r2SCAN run on ReOs₃Ir₃ [P6₃/m, No. 176] finished: calculated band gap = 0.00 eV
r2SCAN run on Al₆F₁₉ [P1, No. 1] finished: volume = 11.3 Å³ per atom
r²SCAN+rVV10 run on Y₂In₁₂Sn₁₀PTe₂₃ [Imm2, No. 44] finished: bulk modulus = 46 GPa
r²SCAN+rVV10 run on Cs3RbHfO4 [Ima2] finished: net magnetic moment = 0.00 μB per atom
r2SCAN run on Mg₁₀Ga₂O₁₃ [P-1, No. 2], non-spin-polarized finished: formation energy = -2.77 eV per atom
HSE06 run on Ru2O3 [R-3c] finished: calculated band gap = 0.83 eV
r2SCAN run on CsRbZn8Sb2Te6O32 [P-1] finished: shear modulus = 37 GPa, Young's modulus = 99 GPa
r2SCAN run on Cu2TaPdTe4 [P-42m] finished: bulk modulus = 31 GPa